Calculated properties

With r²SCAN, we obtain for Sc2Pt3Pd3 in No. 47 (remark: doubtful: two programs disagree under PBEsol) a refractive index at 193 nm of 1.092. With PBEsol, we obtain for AuAgPdSn in No. 40 (remark: doubtful: two programs disagree under PBEsol) a refractive index at 193 nm of 1.385. With rev-vdW-DF2, we obtain for ordered Sn0.5Si0.5C3 in No. 38 (+1% strain applied along the [010] axis) a refractive index at 193 nm of 1.212 and an extinction coefficient at 193 nm of 1.074. Calculations on AuZn2Pb in P4/mmm with PBEsol (remark: doubtful: two programs disagree under PBEsol) yield a refractive index at 193 nm of 0.696. With HSE06, we obtain for antiperovskite Sr3GeO in No. 62 (at 2 GPa) a refractive index at 193 nm of 1.253 and an extinction coefficient at 193 nm of 1.368. With rev-vdW-DF2, we obtain for In3B3N4As2 in No. 38 a refractive index at 193 nm of 1.481 and an extinction coefficient at 193 nm of 1.777. With PBEsol, we obtain for Pt5GaAs in No. 123 (remark: doubtful: two programs disagree under PBEsol) a refractive index at 193 nm of 1.903. Calculations on simple hexagonal Si in No. 191 (initial space group Cmcm) with LDA yield a refractive index at 193 nm of 0.401 and an extinction coefficient at 193 nm of 2.755. Experiment gives Si (Fd-3m) a refractive index of 3.4179 (at 10000 nm, 300 K). Calculations on ZrRuSi in P-62m with r²SCAN yield a refractive index at 193 nm of 1.772 and an extinction coefficient at 193 nm of 1.797. Calculations on Pt3CuAl4 in No. 47 with r²SCAN (remark: doubtful: two programs disagree under PBEsol) yield a refractive index at 193 nm of 1.861. Calculations on CdHfF6 in P4/mmm (-2.25% biaxial strain in the (001) plane) with HLE17 yield a refractive index at 193 nm of 1.608 and an extinction coefficient at 193 nm of 0.024. Calculations on ordered Cs2GeCl2I0.5Br1.5 in No. 38 with DD-RSH-CAM yield a refractive index at 193 nm of 1.708. With PBEsol, we obtain for L12 Pt3Sn in Pm-3m (remark: doubtful: two programs disagree under PBEsol) a refractive index at 193 nm of 1.826. With r²SCAN, we obtain for CdPbSeTe in P4/nmm (at 4 GPa) a refractive index at 193 nm of 1.360 and an extinction coefficient at 193 nm of 1.764. Calculations on CeAu2Sn2 in I4/mmm with PBEsol (remark: doubtful) yield a refractive index at 193 nm of 1.043. Calculations on NaBrF2 in R-3m (-3.6% biaxial strain in the (0001) plane) with HSE06 (remark: doubtful: two programs disagree under PBEsol) yield a refractive index at 193 nm of 2.003 and an extinction coefficient at 193 nm of 0.034. Calculations on Al2GaN2As in No. 107 with r²SCAN yield a refractive index at 193 nm of 1.954 and an extinction coefficient at 193 nm of 2.050. Calculations on K2BaPtO4 in No. 119 (biaxially strained by +2% in the (001) plane) with r²SCAN yield a refractive index at 193 nm of 2.424 and an extinction coefficient at 193 nm of 0.721. With r²SCAN, we obtain for Lu2Pt3Pd3 in No. 47 (remark: doubtful: two programs disagree under PBEsol) a refractive index at 193 nm of 1.253. Calculations on CaCdMo2O8 in No. 82 with PBEsol yield a refractive index at 193 nm of 2.508, an extinction coefficient at 193 nm of 0.968, a long-wavelength refractive index (mean over directions) of 2.133 and a birefringence (extraordinary less ordinary index) of -0.005. Calculations on Mg4IrPtAl2 in No. 187 with PBEsol (remark: doubtful: two programs disagree under PBEsol) yield a refractive index at 193 nm of 1.202. With r²SCAN, we obtain for Hf2Rh2Zn in No. 71 a refractive index at 193 nm of 1.729 and an extinction coefficient at 193 nm of 2.366. Calculations on Mg2Y3 in P4/mmm with r²SCAN (remark: doubtful) yield a refractive index at 193 nm of 1.290. Calculations on MgPd3Cu2 in No. 164 with PBEsol (remark: doubtful: two programs disagree under PBEsol) yield a refractive index at 193 nm of 1.044.